Calculated properties

Compound  Symmetry  Case  Functional  Remark  Result
wurtzite AlN  -  defect pair of Al-site Hf and a H interstitial, charge -1, spin 1/2, about C1 symmetry, nucleus: Al with 4 N at 1.88 to 1.95 Å, 3.01 Å from the atom with the most spin  HSE06 hybrid DFT  the isotropic part lacks core polarization  isotropic ²⁷Al hyperfine coupling a 1.61 MHz; axial ²⁷Al hyperfine coupling b (A∥ = a + 2b) 9.08 MHz
Ti2AlN  P63/mmc  Cl trapped at a vacancy of Ti, Cl next to 3 Ti, one Al atom moved from its own site to a site of Ti  r2SCAN meta-GGA  -  vibrational energy ħω of Cl in the fixed host (lowest of three modes) 29 meV; vibrational energy ħω of Cl in the fixed host (middle of three modes) 31 meV; vibrational energy ħω of Cl in the fixed host (highest of three modes) 36 meV
indium gallium zinc oxide (InGaZnO4)  -  PKA on the O sublattice, layered, Ga/Zn-ordered structure, axes b < a < c, bonded to 2 Ga and 2 Zn, 182-atom cell at 0 K, kicked about 3° off the line of one of its bonds, towards that neighbour, 3° from pointing at a bonded neighbour, 82° from the c axis, on a line that passes 0.1 Å from the Ga atom 1.9 Å ahead, one trajectory after a recoil of 35.7 eV  r²SCAN molecular dynamics  may be off, as a trajectory didn't conserve energy well  distance of the struck atom from its site (at 2.71 fs) 0.55 Å; distance of the struck atom from its site (at 3.82 fs) 0.73 Å; distance of the struck atom from its site (at 5.68 fs) 0.87 Å; distance of the struck atom from its site (at 8.64 fs) 0.63 Å; distance of the struck atom from its site (at 12.76 fs) 0.25 Å; distance of the struck atom from its site (at 18.51 fs) 0.76 Å
RuSi  Pm-3m  Ge on Ru's site, rich limits set by the pure elements or spontaneous vacancies, ignoring other compounds  RPBE on r²SCAN geometries  not checked against measurements; may not be converged with the cell's size  solution energy (Ru-rich, Ge from bulk Ge) 3.91 eV; solution energy (Si-rich, Ge from bulk Ge) 3.44 eV
monoclinic Ga2O3  -  Ga-site Bi, charge +1, spin 1/2, on the Ga site with 6 O at a mean 2.00 Å, about Cs symmetry, nucleus: Ga with 4 O at 1.81 to 1.85 Å, 3.44 Å from the atom with the most spin, mean of 2 alike  HSE06 hybrid DFT  -  quadrupole coupling eQVzz/h of ⁶⁹Ga -25.7 MHz; field-gradient asymmetry η 0.77; net spin on the atom (in its Voronoi cell) 0.004 electrons; net s spin on the atom (in its PAW sphere) 0.001 electrons; net p spin on the atom (in its PAW sphere) 0.001 electrons; net d spin on the atom (in its PAW sphere) 0.002 electrons
fluorine-terminated m-ZrO2(-111) with a F surface density of 18.0 nm⁻²  -  ligand transfer F* + B(CH3)3 → CH3* + BF(CH3)2, which hands CH3 to a top Zr atom (originally bonded to 5 F and 3 O), 1.33 nm² slab cell  ωB97M-V//r²SCAN+rVV10  r2SCAN+rVV10 missed its lab check on barriers; the starting site has a lower form; the surface is metastable, as it has a lower form  activation barrier (from the adsorbed state) 1.28 eV; transition-state energy (relative to the separated reactants) 0.85 eV; reverse barrier (from the adsorbed products) 0.35 eV; overall barrier (largest rise from any state to a later one, desorption included) 1.28 eV
cubic AsGa  -  defect pair of As-site C and As-site Te, energetically preferred configuration in each charge state  HSE06 hybrid DFT  -  relaxation volume (charge 0) -15.7 Å³; slope of the formation energy with tensile biaxial strain in the (001) plane (charge 0, minimum over orientations) 73 meV/%; slope of the formation energy with tensile biaxial strain in the (001) plane (charge 0, maximum over orientations) 85 meV/%; slope of the formation energy with tensile strain under uniaxial stress along [110] (charge 0, minimum over orientations) 28 meV/%; slope of the formation energy with tensile strain under uniaxial stress along [110] (charge 0, maximum over orientations) 43 meV/%
quartz (O2Si)  P3_221, trigonal  defect pair of Si-site P and O-site S, charge 0, spin 1/2, about C1 symmetry, nucleus: O with 2 Si at 1.61 Å, 4.81 Å from the atom with the most spin  PBEsol on HSE06 geometries  this charge is never the stable one  isotropic ¹⁷O hyperfine coupling a -10.2 MHz; axial ¹⁷O hyperfine coupling b (A∥ = a + 2b) -1.75 MHz; quadrupole coupling eQVzz/h of ¹⁷O -5.32 MHz; net spin on the atom (in its Voronoi cell) 0.018 electrons
Ru  P63/mmc  randomly placed I atoms on Ru sites, 3.1 per 100 lattice sites, atoms at rest, averaged over directions  PBEsol + Kubo-Greenwood  -  residual resistivity 31.1 μΩ cm; residual resistivity per defect concentration 10 μΩ cm per % of sites
threefold-coordinated Ga atom with one dangling bond and three N neighbours, near the interface between Si3N4 and the polar faces of GaN  -  0.6 Å into the GaN from interface 1, the Ga face, (0001), of GaN against Si3N4, total charge 0, reaction: Ga• + HF → Ga-F + H  r2SCAN meta-GGA  one path at one site in one model; the released atom ends up bonded, not free; an end point may not be fully relaxed; more than one step, with one saddle converged; not checked against measurements  forward barrier 0.05 eV
CH4* → CH3* + H* on the Sc/Si-terminated ScSi(010) surface (lattice constants c < a < b)  -  -  harmonic transition-state theory on optB88-vdW//rev-vdW-DF2  the same calculation in rev-vdW-DF2 missed its lab check on barriers  log10 of the forward rate constant in s⁻¹ (200 °C) 1.2; log10 of the forward rate constant in s⁻¹ (300 °C) 3.2; log10 of the forward rate constant in s⁻¹ (400 °C) 4.5; log10 of the backward rate constant in s⁻¹ (300 °C, per site at unit coverages) 2.7; log10 of the reaction probability per collision from the gas (300 °C) -8.0
SiGe etching by aqueous OH⁻ plus N(CH3)4⁺ (cluster SiH3-GeH3, Si-Ge bond broken)  -  explicit solvation by 3 extra waters, 1 molar etchant in preassociated form, associative channel  PBE0-D3(BJ)/SMD//B3LYP-D4  this method missed its lab check; ωB97M-V's barriers for Ge and SiGe are far above those from measured etch rates  Gibbs energy barrier at 25 °C (largest rise from the reactants or any minimum reached first) 47.8 kJ/mol; log10 of the Eyring rate per bond in s⁻¹ (25 °C, 1 mol/L of preassociated etchant) 4.4
WC  P-6m2  B trapped at a vacancy of C, B next to 6 W and 2 C, including the vacancy's formation, B taken from α-rhombohedral B, removed C referred to the pure element  r2SCAN meta-GGA  not checked against measurements  solution energy (without zero-point energy) 0.80 eV
Ni at the Σ9 (221)[1-10] symmetric tilt grain boundary in fcc Rh  -  on Rh sites, solute coverage 1.15 atoms/nm²  r²SCAN + Landauer transport  this method missed its lab check on pure metals' clean boundaries; what a magnetic solute adds depends strongly on the functional; the functionals differ on the solute's moment; may not be converged  specific resistance of one spin channel alone (spin up) 0.893 fΩ m²; specific resistance of one spin channel alone (spin down) 0.836 fΩ m²
the reactant complex of the gas-phase protolysis TaI5 + H2O2 → Ta(OOH)I4 + HI  -  singlet  r²SCAN-D4//ωB97X-D3(BJ)  not checked against measurements  enthalpy at 298 K relative to the separated reactants -59.3 kJ/mol
an extra He atom in amorphous TiN  -  in one cell, at the most stable site, with nearby atoms Ti 2.08, N 2.34, N 2.36, Ti 2.40, Ti 2.53 Å away, without zero-point energy  PBEsol on rescaled r²SCAN geometries  not checked against measurements; a learned potential made the glass  solution energy at the most stable site (per atom, from He gas) 1.12 eV
a-In–Ga–Zn–O with cation ratio In:Ga:Zn = 1:1:4  -  O atom (bonded to 4 Zn; 2.89 Å from the defect) at an O vacancy holding two H (charge +2; as one H on metal and a hydroxyl; the missing O was bonded to 1 In, 1 Ga and 2 Zn; nearest metals Ga at 1.9 Å, Zn at 2.0 Å, In at 2.6 Å, Ga at 3.3 Å and Zn at 3.5 Å)  HSE06 on r²SCAN geometries  such values missed their lab check; a learned potential made the glass; the structure isn't a minimum in HSE06  quadrupole coupling C_Q of ¹⁷O 3.59 MHz
amorphous indium-gallium oxide (2:1 In:Ga)  -  In atom (bonded to 5 O; to 6 O without the defect; 2.87 Å from the defect) at an O vacancy with one H 4.1 Å away (charge -1; as H on metal; the missing O was bonded to 1 In and 2 Ga; the metals nearest to the vacant site are In at 1.6 Å, In at 1.6 Å, In at 2.9 Å, In at 3.2 Å and Ga at 3.5 Å)  HSE06 on r²SCAN geometries  such values missed their lab check, which had only other elements; a learned potential made the glass; metals trap two of the electrons, and in HSE06 such forms are almost never as stable as charge +1  quadrupole coupling C_Q of ¹¹⁵In 309 MHz
the reaction Ir(cod)* + O* → Ir* + cyclo[CH(O)CH2CH2CHCHCH2CH2CH]* on Ir(100)  -  cod: 1,5-cyclooctadiene  rev-vdW-DF2  this method missed its lab check; only an estimate, as no saddle converged  activation barrier from the separately adsorbed reactants 2.53 eV
molybdenum silicide (MoSi2)  I4/mmm, tetragonal  Mo-site Ir, Δμi ≤ 0 and vacancy E_f ≥ 0 as the only bounds on the rich limits, no limits from other compounds  optB86b-vdW on r²SCAN geometries  not checked against measurements; may not be converged with the cell's size  solution energy (Mo-rich, Ir from bulk Ir) 1.21 eV; solution energy (Si-rich, Ir from bulk Ir) -0.17 eV
3C-CSi  -  defect pair of C-site B and C-site N, 3C polytype, charge +1, spin 1/2, about Cs symmetry, nucleus: B with 4 Si at 1.91 to 1.98 Å, part of the defect and with the most spin  HSE06 hybrid DFT  in a test radical the isotropic part was over 25% off the all-electron value  principal ¹¹B hyperfine value (smallest in size) -15.5 MHz; principal ¹¹B hyperfine value (middle in size) -16.2 MHz; principal ¹¹B hyperfine value (largest in size) 53.6 MHz; core-polarization part of the isotropic ¹¹B hyperfine coupling -30.0 MHz
(100)-oriented Si0.5Ge0.5 with a bare surface (tilted dimers, p(2×2) superstructure)  -  Cl atom (bonded to Mo, and to Si of the surface) of intact adsorbed MoO2Cl2, areal coverage of 0.82 per square nanometer  r²SCAN on r²SCAN+rVV10 geometries  one random arrangement of the alloy; at best metastable, as a reacted form is lower; less sure, as electrons probably drifted into a level that the hole pulls down  Bader charge of Cl (with the core hole, counting its charge) -0.04 e; adsorbate's gain of Bader electrons with the core hole (which overstates the charge transfer) 0.33
Mo replacing Si at the (101) twin boundary in NiSi with the MnP structure  -  A = 1.01 nm² per solute  RPBE  not checked against measurements; the fracture surfaces are metastable; may depend strongly on the coverage  Rice-Wang change in the work of separation per solute atom (negative if embrittling) (solute at its most stable site on either fracture surface) 0.01 eV
CH3-precovered (7.9 nm⁻²), Si-terminated TaSi2(10-12) with adsorbed SiH2Cl2  -  slab cell with a surface area of 1.53 nm²  rev-vdW-DF2  the surface itself rearranges; an adsorbed state may be short-lived; it may split as it lands; the layer has a lower arrangement that the search missed  Cl-Si bond length within the adsorbate 2.06 Å; Si-H bond length within the adsorbate 1.48 Å